{"formula": "HgZn2Te3", "sg": "I-4m2", "xc": "HSE06", "cell parameter a [Å]": 4.433, "lattice parameter c [Å]": 18.91, "ρ_calc [g cm⁻³]": 6.381, "average nearest-neighbor distance ⟨dNN⟩ [Å]": 2.695, "shortest nearest-neighbor distance [Å]": 2.669}
{"formula": "rhombohedral Sn2HfS3Se3", "sg": "R3", "case": "sheet, 3 layers", "xc": "HSE06+D3", "remark": "doubtful", "ionisation energy [eV]": 6.38}
{"formula": "PbSnO3", "sg": "I4/mcm", "xc": "HSE06", "enthalpy of formation [eV atom⁻¹]": -1.40}
{"formula": "hexagonal Zr2BiAs (zirconium bismuth arsenide)", "sg": "P63/mmc", "case": "Pb at the Bi position, 1 in 8", "xc": "r²SCAN", "N(E) within ~0.4 eV of EF [states/eV per atom]": 0.406}
{"formula": "tetragonal Sr-Pt-Al compound SrPtAl6", "sg": "P4/mmm", "xc": "HSEsol+SOC", "remark": "doubtful", "N(E) within ~0.4 eV of EF [states/eV per atom]": 0.231}
{"formula": "YSiTe3", "sg": "P-31m", "case": "Sb substituting for Te, 1 in 18", "xc": "HSE06+D3(BJ)", "calculated ε(lowest unoccupied) − ε(highest occupied) [eV]": 0.643, "cell spin magnetic moment [μB]": 1, "largest single-site spin moment (m_max) [μB]": 0.283}
{"formula": "monoclinic Al5InAs5Sb", "sg": "Cm", "case": "neutral Sb-on-As antisite defect (site 5 of 5), 36-atom cell", "xc": "LDA", "calculated largest eigenvalue gap in the neighborhood of the Fermi level [eV]": 0.694, "calculated ε(lowest unoccupied) − ε(highest occupied) [eV]": 0.694}
{"formula": "orthorhombic Y-Ru-Al compound Y3Ru2Al9", "sg": "Immm", "case": "neutral Al vacancy (10-fold site), 42-atom cell, from the pure elements", "xc": "PBEsol", "formation energy [eV]": 2.02}
{"formula": "Ca2Pb2Te3S", "sg": "I4/mmm", "xc": "MACE-MPA-0 (machine-learned potential)", "bulk modulus K [GPa]": 40}
{"formula": "AuBiO2 (gold bismuth oxide)", "case": "(001) film, about 12 Å thick (on the ordered crystal's own axes), with Sb for the outermost Bi", "xc": "LDA", "E_vac − E_CBM [eV]": 4.08}
{"formula": "(001)-oriented orthorhombic Mn-Co-Ga compound MnCo5Ga6 surface", "sg": "Immm", "case": "18.0 Å film", "xc": "r²SCAN", "vacuum work function [eV]": 4.61}
{"formula": "K2UO4", "sg": "I4/mmm", "case": "(001) surface, 13.2 Å film", "xc": "HSEsol", "E_vac − E_CBM [eV]": 0.85}
{"formula": "(11-20)-oriented trigonal ordered Cd0.5Hg0.5S0.25Se0.75 surface", "sg": "P3m1", "case": "6.4 Å film", "xc": "PBEsol", "ionisation energy [eV]": 5.74}
{"formula": "TiW2", "sg": "I4/mmm", "case": "(001) surface, 9.5 Å film", "xc": "PET-OMAD-S (machine-learned potential)", "specific surface energy [J/m2]": 4.45}
{"formula": "Ti3S5Te", "sg": "P3m1", "case": "neutral S vacancy (site 5 of 5), 36-atom cell, from the pure elements", "xc": "r²SCAN", "remark": "doubtful: it includes the strain energy of another functional's geometry", "formation energy [eV]": 2.92}
{"formula": "(001)-oriented tetragonal Rh-Pt compound Rh2Pt3 surface", "sg": "I4/mmm", "case": "9.7 Å film", "xc": "HSE06", "N(E) within ~0.2 eV of EF [states/eV per atom]": 1.208}
{"formula": "Pt3Pd7", "sg": "C2/m", "case": "(100) surface, 13.7 Å film", "xc": "HSE06", "N(E) within ~0.2 eV of EF [states/eV per atom]": 1.109}
{"formula": "orthorhombic CaLaFe2O6 (calcium lanthanum iron oxide)", "sg": "Pmn21", "case": "Y at the La position, 1 in 4", "xc": "HSE06", "remark": "doubtful: the cell isn't fully relaxed", "N(E) within ~0.4 eV of EF [states/eV per atom]": 0.094, "DOS spin polarization near EF [%]": 100, "cell spin magnetic moment [μB]": 36, "largest single-site spin moment (m_max) [μB]": 3.924}
{"formula": "Pd4Te", "sg": "P-421c", "case": "(001) surface, 14.4 Å film", "xc": "r²SCAN", "N(E) within ~0.2 eV of EF [states/eV per atom]": 0.592}
{"formula": "Ca3MgAg2", "sg": "P4/mmm", "case": "(110) surface, 10.3 Å film", "xc": "PET-MAD-S 1.6 (machine-learned potential)", "specific surface energy [J/m2]": 0.63}
{"formula": "monoclinic HfHg3S2Cl6", "sg": "P21/c", "case": "I at the Cl position (site 2 of 3), 1 in 24", "xc": "HSE06", "calculated largest eigenvalue gap in the neighborhood of the Fermi level [eV]": 3.503, "calculated ε(lowest unoccupied) − ε(highest occupied) [eV]": 3.503}
{"formula": "(010)-oriented monoclinic Co-Pd-Au-Sn compound CoPdAu2Sn4 surface", "sg": "C2/m", "case": "8.3 Å film", "xc": "r²SCAN", "specific surface energy [J/m2]": 1.01}
{"formula": "rhombohedral TiV2NiSi2 (titanium vanadium nickel silicide)", "sg": "R-3m", "case": "(11-20) face, 7.4 Å film", "xc": "HSE06", "calculated band gap Eg [eV]": 0.00}
{"formula": "orthorhombic Nb-Ru compound Nb3Ru", "sg": "Cmcm", "xc": "PBEsol", "average volume per atom [Å^3/atom]": 16.3}